Simulation summary

monoclinic HfO2, Hf-site La complexed with O-site C, O site surrounded by 4 Hf atoms averaging 2.20 Å away, m_tot(q = 0) = 1 μB, m_tot(q = -1) = 0 μB / DFT-HSE06 (remark: such values missed their lab check) / relaxation energy (charge 0, from the geometry of charge -1) 1.15 eV / Huang Rhys factor (charge 0, from the geometry of charge -1) 31 / effective phonon energy (charge 0, along the 0/-1 configuration coordinate) 31 meV / relaxation energy (charge -1, from the geometry of charge 0) 1.12 eV / Huang Rhys factor (charge -1, from the geometry of charge 0) 32 / effective phonon energy (charge -1, along the 0/-1 configuration coordinate) 29 meV
baddeleyite (ZrO2), native Zr interstitial, net magnetization 1 μB (q = +3), 0 μB (q = +2) / DD-r²SCAN (remark: such values missed their lab check) / relaxation energy (charge +3, from the geometry of charge +2) 0.84 eV / Huang Rhys factor (charge +3, from the geometry of charge +2) 20 / effective phonon energy (charge +3, along the +3/+2 configuration coordinate) 33 meV / relaxation energy (charge +2, from the geometry of charge +3) 0.72 eV / Huang Rhys factor (charge +2, from the geometry of charge +3) 19 / effective phonon energy (charge +2, along the +3/+2 configuration coordinate) 29 meV
anatase TiO2, Ti-site Sc, net magnetization 0 μB (q = +1), 1 μB (q = 0) / DFT-r2SCAN (remark: the same atoms are lower as another defect; the spin is unsure; may be a broken-symmetry spin state; from an extrapolated curve; such values missed their lab check) / relaxation energy (charge +1, from the geometry of charge 0) 0.68 eV / Huang Rhys factor (charge +1, from the geometry of charge 0) 16
ZnO, H in an interstitial position complexed with Zn-site Sn, net magnetization 1 μB (q = +2), 0 μB (q = +1) / HISS (remark: one charge is never the lowest (negative U); the pair isn't bound at some charges; such values missed their lab check) / relaxation energy (charge +2, from the geometry of charge +1) 0.97 eV / Huang Rhys factor (charge +2, from the geometry of charge +1) 29 / effective phonon energy (charge +2, along the +2/+1 configuration coordinate) 29 meV / relaxation energy (charge +1, from the geometry of charge +2) 1.02 eV / Huang Rhys factor (charge +1, from the geometry of charge +2) 29 / effective phonon energy (charge +1, along the +2/+1 configuration coordinate) 31 meV
4H-SiC (P6_3mc), F in an interstitial position complexed with a Si-on-C antisite defect, hexagonal C site, spin moment 0 μB in charge state +1 and 1 μB in charge state 0, metastable in charge state +1 / DFT-HSE06 (remark: one charge is never the lowest (negative U); such values missed their lab check) / relaxation energy (charge +1, from the geometry of charge 0) 1.53 eV
Si, native Si interstitial, net magnetization 0 μB (q = 0), 1 μB (q = -1) / DFT-HSE06 (remark: such values missed their lab check) / relaxation energy (charge 0, from the geometry of charge -1) 0.06 eV / Huang Rhys factor (charge 0, from the geometry of charge -1) 2.7 / effective phonon energy (charge 0, along the 0/-1 configuration coordinate) 22 meV / relaxation energy (charge -1, from the geometry of charge 0) 0.06 eV / Huang Rhys factor (charge -1, from the geometry of charge 0) 2.6 / effective phonon energy (charge -1, along the 0/-1 configuration coordinate) 22 meV
corundum (Al2O3), H in an interstitial position complexed with Al-site Ga, total magnetic moment 0 μB for q = +1 and 1 μB for q = 0, metastable configuration at q = +1 / DFT-r2SCAN (remark: one charge is never the lowest (negative U); such values missed their lab check) / relaxation energy (charge +1, from the geometry of charge 0) 3.98 eV
ordered Hf0.5Zr0.5O2 (Pc), H in an interstitial position complexed with Hf-site W, total magnetic moment 2 μB for q = +1 and 1 μB for q = 0, metastable configuration at q = +1 / DFT-r2SCAN (remark: a lower electronic state was found; such values missed their lab check) / relaxation energy (charge +1, from the geometry of charge 0) 2.69 eV